{"formula": "calcium iridium oxide Ca₄Ir₃O₁₀", "sg": "P2₁/c", "xc": "r²SCAN", "bulk modulus [GPa]": 109}
{"formula": "UPtSi", "sg": "C2/m", "xc": "r²SCAN", "density [g/cm³]": 13.30, "energy above competing phases [meV/atom]": 78, "cohesive energy [eV/atom]": 6.13, "states at Fermi level [per eV per atom]": 0.83}